| Crystal | Space group | Case | Theory | Remark | Result |
|---|---|---|---|---|---|
| RbCuTiN2 | P-4m2 | -0.8% biaxial strain in the (110) plane | PET-OMat-S+D3(BJ) (machine-learned potential) | - | E_strained − E_unstrained 1.200 meV atom⁻¹; average in-plane normal stress (+ tensile, − compressive) -1.533 GPa |
| MgZn2S3 | P3m1 | +1% biaxial strain in the (0001) plane | LDA | without LO-TO splitting | top zone-centre optical mode 385 cm⁻¹ |